First-principles data

adsorbed cyclo[CH(SiI₃)CHCHCHCH] on the Si-terminated Mo₃Si(110) surface by optB88-vdW//rev-vdW-DF2 (remark: the same calculation in rev-vdW-DF2 missed its lab check on binding energies) => harmonic free energy of adsorption at 10 Pa (200 °C) -0.91 eV, harmonic free energy of adsorption at 10 Pa (300 °C) -0.61 eV, harmonic free energy of adsorption at 10 Pa (400 °C) -0.32 eV
CH3NH2 adsorbed on Mo/N-terminated β-Mo2N(001) by rev-vdW-DF2 (remark: this method missed its lab check on binding energies) => harmonic free energy of adsorption at 10 Pa (200 °C) -0.20 eV, harmonic free energy of adsorption at 10 Pa (300 °C) 0.04 eV, harmonic free energy of adsorption at 10 Pa (400 °C) 0.29 eV
SiF₃CH₃ adsorbed on the Ni/Si termination of NiSi(111) by r²SCAN+rVV10//rev-vdW-DF2 (remark: the same calculation in rev-vdW-DF2 missed its lab check on binding energies) => harmonic free energy of adsorption at 10 Pa (200 °C) 0.78 eV, harmonic free energy of adsorption at 10 Pa (300 °C) 1.00 eV, harmonic free energy of adsorption at 10 Pa (400 °C) 1.21 eV
Ti(CH3)2Cp2 adsorbed on Si-terminated C49-TiSi2(021) (axes a < c < b) by optB88-vdW//rev-vdW-DF2 (remark: the same calculation in rev-vdW-DF2 missed its lab check on binding energies) => harmonic free energy of adsorption at 10 Pa (200 °C) 0.12 eV, harmonic free energy of adsorption at 10 Pa (300 °C) 0.40 eV, harmonic free energy of adsorption at 10 Pa (400 °C) 0.69 eV
SiO* on Rh(111) by r²SCAN+rVV10//rev-vdW-DF2 (remark: the same calculation in rev-vdW-DF2 missed its lab check on binding energies; the slab's lower magnetic state isn't used) => harmonic free energy of adsorption at 10 Pa (200 °C) -2.22 eV, harmonic free energy of adsorption at 10 Pa (300 °C) -1.98 eV, harmonic free energy of adsorption at 10 Pa (400 °C) -1.75 eV
AlCp adsorbed on Al/Co-terminated CoAl(110) by optB88-vdW//rev-vdW-DF2 (remark: the same calculation in rev-vdW-DF2 missed its lab check on binding energies) => harmonic free energy of adsorption at 10 Pa (200 °C) -1.70 eV, harmonic free energy of adsorption at 10 Pa (300 °C) -1.46 eV, harmonic free energy of adsorption at 10 Pa (400 °C) -1.22 eV
Mo(CH2CHCH2)Cp(CO)2 adsorbed on Mo(321) by rev-vdW-DF2 (remark: this method missed its lab check on binding energies; some starts fell apart, so it may be short-lived) => harmonic free energy of adsorption at 10 Pa (200 °C) -4.30 eV, harmonic free energy of adsorption at 10 Pa (300 °C) -3.95 eV, harmonic free energy of adsorption at 10 Pa (400 °C) -3.61 eV
SiH₃Br on Si-terminated tetragonal WSi₂(112) by optB88-vdW//rev-vdW-DF2 (remark: the same calculation in rev-vdW-DF2 missed its lab check on binding energies) => harmonic free energy of adsorption at 10 Pa (200 °C) 0.67 eV, harmonic free energy of adsorption at 10 Pa (300 °C) 0.89 eV, harmonic free energy of adsorption at 10 Pa (400 °C) 1.11 eV
CH3OH adsorbed on Al/Rh-terminated RhAl(110) by rev-vdW-DF2 (remark: this method missed its lab check on binding energies) => harmonic free energy of adsorption at 10 Pa (200 °C) 0.47 eV, harmonic free energy of adsorption at 10 Pa (300 °C) 0.70 eV, harmonic free energy of adsorption at 10 Pa (400 °C) 0.93 eV
surface-bound Al(CH₃O)(CH₃)₂ on aluminum-terminated Al₃Ta(110) by RPBE//rev-vdW-DF2 (remark: the same calculation in rev-vdW-DF2 missed its lab check on binding energies) => harmonic free energy of adsorption at 10 Pa (200 °C) 0.48 eV, harmonic free energy of adsorption at 10 Pa (300 °C) 0.78 eV, harmonic free energy of adsorption at 10 Pa (400 °C) 1.07 eV
AlF₃* on Ir(111) by r²SCAN+rVV10//rev-vdW-DF2 (remark: the same calculation in rev-vdW-DF2 missed its lab check on binding energies) => harmonic free energy of adsorption at 10 Pa (200 °C) -0.46 eV, harmonic free energy of adsorption at 10 Pa (300 °C) -0.21 eV, harmonic free energy of adsorption at 10 Pa (400 °C) 0.03 eV
surface-bound SiHBr₃ on silicon-terminated NbSi₂(10-12) by r²SCAN+rVV10//rev-vdW-DF2 (remark: the same calculation in rev-vdW-DF2 missed its lab check on binding energies; some starts fell apart, so it may be short-lived) => harmonic free energy of adsorption at 10 Pa (200 °C) 0.80 eV, harmonic free energy of adsorption at 10 Pa (300 °C) 1.05 eV, harmonic free energy of adsorption at 10 Pa (400 °C) 1.30 eV
RuO4 adsorbed on Ru(0001) by rev-vdW-DF2 (remark: this method missed its lab check on binding energies; some starts fell apart, so it may be short-lived) => harmonic free energy of adsorption at 10 Pa (200 °C) -3.49 eV, harmonic free energy of adsorption at 10 Pa (300 °C) -3.25 eV, harmonic free energy of adsorption at 10 Pa (400 °C) -3.01 eV
surface-bound PF₃ on silicon-terminated CoSi₂(111) by rev-vdW-DF2 (remark: this method missed its lab check on binding energies) => harmonic free energy of adsorption at 10 Pa (200 °C) 0.08 eV, harmonic free energy of adsorption at 10 Pa (300 °C) 0.34 eV, harmonic free energy of adsorption at 10 Pa (400 °C) 0.59 eV
CO adsorbed on Al/Sc-terminated Al3Sc(111) by r²SCAN+rVV10//rev-vdW-DF2 (remark: the same calculation in rev-vdW-DF2 missed its lab check on binding energies; some starts fell apart, so it may be short-lived) => harmonic free energy of adsorption at 10 Pa (200 °C) -0.04 eV, harmonic free energy of adsorption at 10 Pa (300 °C) 0.17 eV, harmonic free energy of adsorption at 10 Pa (400 °C) 0.39 eV
MoO₂Cl₂* on the Si-terminated hexagonal MoSi₂(10-11) surface by rev-vdW-DF2 (remark: this method missed its lab check on binding energies) => harmonic free energy of adsorption at 10 Pa (200 °C) -1.87 eV, harmonic free energy of adsorption at 10 Pa (300 °C) -1.59 eV, harmonic free energy of adsorption at 10 Pa (400 °C) -1.30 eV